DFT results

compound, case, functional, In-C distance (breaking bond) [Å], In-C Mayer bond order (breaking bond), H-H distance (breaking bond) [Å], H-H Mayer bond order (breaking bond), In-H distance (forming bond) [Å], In-H Mayer bond order (forming bond)
InH(CH₃)₂ + H₂ → InH₂(CH₃) + CH₄ protolysis transition state in the gas phase, singlet path, ωB97X-D3(BJ), 2.40, 0.56, 1.06, 0.44, 1.98, 0.42